[r2SCAN+rVV10] Fe3As (P63/mmc): average DOS within approximately ±0.2 eV of the Fermi level = 0.484 states/eV per atom, spin polarization ratio near the Fermi energy = -32.31 %, maximum local spin moment = 2.805 μB
[r²SCAN] Fe5Pt2Pd2Ni (P4mm), (110) surface plane, 3.7-Å-thick slab: vacuum work function = 4.72 eV